Computed values

compound; symmetry; method; result
Na2CeCu2Se4; No. 12; r2SCAN meta-GGA; "magnitude of the Cu quadrupole coupling constant 7.08 MHz; highest pure quadrupole resonance frequency of copper 3.76 MHz"
Ca2TiO4; Fddd; r2SCAN meta-GGA; "magnitude of the Ti quadrupole coupling constant 35.6 MHz; highest pure quadrupole resonance frequency of titanium 7.06 MHz; principal EFG component Vzz at the O site 1.86 ×10²¹ V/m²; electric field gradient asymmetry η at the oxygen nucleus 0.74; magnitude of the O quadrupole coupling constant 1.15 MHz; highest pure quadrupole resonance frequency of oxygen 0.319 MHz"
SrEuVO2Br2; No. 107; r2SCAN+U; "magnitude of the Eu quadrupole coupling constant 198 MHz; highest pure quadrupole resonance frequency of europium 59.3 MHz; principal EFG component Vzz at the V site 11.7 ×10²¹ V/m²; electric field gradient asymmetry η at the vanadium nucleus 0.00; magnitude of the V quadrupole coupling constant 14.7 MHz; highest pure quadrupole resonance frequency of vanadium 3.15 MHz"
Cu3MnS4; I-42m; r2SCAN meta-GGA; "magnitude of the S quadrupole coupling constant 0.641 MHz; highest pure quadrupole resonance frequency of sulfur 0.340 MHz"
SrZrTe4; Cmcm; r2SCAN+rVV10; "magnitude of the Zr quadrupole coupling constant 17.2 MHz; highest pure quadrupole resonance frequency of zirconium 5.15 MHz"
C10H18CuN2O8; No. 14; r2SCAN+rVV10; "magnitude of the Cu quadrupole coupling constant 97.9 MHz; highest pure quadrupole resonance frequency of copper 49.1 MHz"
Co2PdPtSi2; No. 99; r2SCAN meta-GGA; "magnitude of the Pd quadrupole coupling constant 79.8 MHz; highest pure quadrupole resonance frequency of palladium 24.0 MHz"
Ba4GeSb4; No. 137; r2SCAN+rVV10; "magnitude of the Ge quadrupole coupling constant 0.330 MHz; highest pure quadrupole resonance frequency of germanium 0.055 MHz; principal EFG component Vzz at the Sb site 41.1 ×10²¹ V/m²; electric field gradient asymmetry η at the antimony nucleus 0.23; magnitude of the Sb quadrupole coupling constant 540 MHz; highest pure quadrupole resonance frequency of antimony 160 MHz"
Ca2CrRhO6; No. 14; r2SCAN+U; "magnitude of the Cr quadrupole coupling constant 11.6 MHz; highest pure quadrupole resonance frequency of chromium 6.09 MHz; principal EFG component Vzz at the Rh site 9.09 ×10²¹ V/m²; electric field gradient asymmetry η at the rhodium nucleus 0.24"
RbCrSnCl6; P312; r2SCAN+U+rVV10; "magnitude of the Cl quadrupole coupling constant 19.7 MHz; highest pure quadrupole resonance frequency of chlorine 11.0 MHz"
K4AuO4; I4/m; r2SCAN meta-GGA; "magnitude of the O quadrupole coupling constant 7.88 MHz; highest pure quadrupole resonance frequency of oxygen 2.32 MHz"
NbPtGa; No. 187; r2SCAN meta-GGA; "magnitude of the Ga quadrupole coupling constant 26.5 MHz; highest pure quadrupole resonance frequency of gallium 13.3 MHz"
Sc6GaAs2S3; No. 12; r2SCAN meta-GGA; "magnitude of the As quadrupole coupling constant 5.39 MHz; highest pure quadrupole resonance frequency of arsenic 2.93 MHz"
CsRbAg2I4; No. 23; r2SCAN+rVV10; "magnitude of the I quadrupole coupling constant 583 MHz; highest pure quadrupole resonance frequency of iodine 174 MHz"
Ti2Ni3Zn2; No. 166; r2SCAN meta-GGA; "magnitude of the Zn quadrupole coupling constant 11.8 MHz; highest pure quadrupole resonance frequency of zinc 3.53 MHz"
RbCuCdS2; Cmme; r2SCAN+rVV10; "magnitude of the S quadrupole coupling constant 3.83 MHz; highest pure quadrupole resonance frequency of sulfur 1.95 MHz"
Hf2VCo3; No. 166; r2SCAN meta-GGA; "magnitude of the V quadrupole coupling constant 0.137 MHz; highest pure quadrupole resonance frequency of vanadium 0.029 MHz; principal EFG component Vzz at the Co site -2.98 ×10²¹ V/m²; electric field gradient asymmetry η at the cobalt nucleus 0.87; magnitude of the Co quadrupole coupling constant 30.2 MHz; highest pure quadrupole resonance frequency of cobalt 5.94 MHz"
SrZn2O3; No. 71; r2SCAN meta-GGA; "magnitude of the Zn quadrupole coupling constant 8.17 MHz; highest pure quadrupole resonance frequency of zinc 2.29 MHz"
BaSrRhAs; No. 38; r2SCAN+rVV10; "magnitude of the As quadrupole coupling constant 45.6 MHz; highest pure quadrupole resonance frequency of arsenic 23.0 MHz"
Ca2Mn2Si2C; I4/mmm; r2SCAN+rVV10; "magnitude of the Mn quadrupole coupling constant 52.0 MHz; highest pure quadrupole resonance frequency of manganese 15.3 MHz; principal EFG component Vzz at the Si site 0.67 ×10²¹ V/m²; electric field gradient asymmetry η at the silicon nucleus 0.00; principal EFG component Vzz at the C site 1.95 ×10²¹ V/m²; electric field gradient asymmetry η at the carbon nucleus 0.00"
Mg2In; Immm; r2SCAN meta-GGA; "magnitude of the In quadrupole coupling constant 129 MHz; highest pure quadrupole resonance frequency of indium 21.3 MHz"
La2SbN; No. 129; r2SCAN+rVV10; "magnitude of the N quadrupole coupling constant 0.653 MHz; highest pure quadrupole resonance frequency of nitrogen 0.490 MHz"
La2MgCoSb; P4/mmm; r2SCAN+rVV10; "magnitude of the Mg quadrupole coupling constant 24.5 MHz; highest pure quadrupole resonance frequency of magnesium 7.34 MHz; principal EFG component Vzz at the Co site -16.3 ×10²¹ V/m²; electric field gradient asymmetry η at the cobalt nucleus 0.00; magnitude of the Co quadrupole coupling constant 166 MHz; highest pure quadrupole resonance frequency of cobalt 35.5 MHz"
SrGeOS; Pbcm; r2SCAN meta-GGA; "magnitude of the Ge quadrupole coupling constant 74.3 MHz; highest pure quadrupole resonance frequency of germanium 12.4 MHz; principal EFG component Vzz at the O site 8.63 ×10²¹ V/m²; electric field gradient asymmetry η at the oxygen nucleus 0.08; magnitude of the O quadrupole coupling constant 5.34 MHz; highest pure quadrupole resonance frequency of oxygen 1.60 MHz"
NiPd2Zn4; No. 139; r2SCAN meta-GGA; "magnitude of the Pd quadrupole coupling constant 28.2 MHz; highest pure quadrupole resonance frequency of palladium 8.47 MHz; principal EFG component Vzz at the Zn site 5.60 ×10²¹ V/m²; electric field gradient asymmetry η at the zinc nucleus 0.31; magnitude of the Zn quadrupole coupling constant 16.5 MHz; highest pure quadrupole resonance frequency of zinc 4.87 MHz"
Cs2ThI2Br4; No. 139; r2SCAN+rVV10; "magnitude of the Th quadrupole coupling constant 1030 MHz; highest pure quadrupole resonance frequency of thorium 309 MHz; principal EFG component Vzz at the I site 5.66 ×10²¹ V/m²; electric field gradient asymmetry η at the iodine nucleus 0.00; magnitude of the I quadrupole coupling constant 94.1 MHz; highest pure quadrupole resonance frequency of iodine 28.2 MHz"
BaMnGe2S6; No. 15; r2SCAN meta-GGA; "magnitude of the Mn quadrupole coupling constant 19.6 MHz; highest pure quadrupole resonance frequency of manganese 5.77 MHz; principal EFG component Vzz at the Ge site -8.87 ×10²¹ V/m²; electric field gradient asymmetry η at the germanium nucleus 0.69; magnitude of the Ge quadrupole coupling constant 42.0 MHz; highest pure quadrupole resonance frequency of germanium 6.73 MHz"
CaH4I2O10·4H2O; No. 15; r2SCAN+rVV10; "magnitude of the I quadrupole coupling constant 232 MHz; highest pure quadrupole resonance frequency of iodine 63.5 MHz"
CaMn2Ge2; No. 139; r2SCAN meta-GGA; "magnitude of the Mn quadrupole coupling constant 6.87 MHz; highest pure quadrupole resonance frequency of manganese 2.06 MHz; principal EFG component Vzz at the Ge site 10.1 ×10²¹ V/m²; electric field gradient asymmetry η at the germanium nucleus 0.00; magnitude of the Ge quadrupole coupling constant 47.9 MHz; highest pure quadrupole resonance frequency of germanium 7.99 MHz"
strontium zinc oxysulfide; No. 36; r2SCAN meta-GGA; "magnitude of the Zn quadrupole coupling constant 17.5 MHz; highest pure quadrupole resonance frequency of zinc 5.10 MHz; principal EFG component Vzz at the O site 6.69 ×10²¹ V/m²; electric field gradient asymmetry η at the oxygen nucleus 0.62; magnitude of the O quadrupole coupling constant 4.14 MHz; highest pure quadrupole resonance frequency of oxygen 1.17 MHz"
SrMgPt2Ga4; No. 38; r2SCAN meta-GGA; "magnitude of the Mg quadrupole coupling constant 8.25 MHz; highest pure quadrupole resonance frequency of magnesium 2.19 MHz"
ScZrPt2; No. 63; r2SCAN meta-GGA; "magnitude of the Zr quadrupole coupling constant 5.75 MHz; highest pure quadrupole resonance frequency of zirconium 1.54 MHz"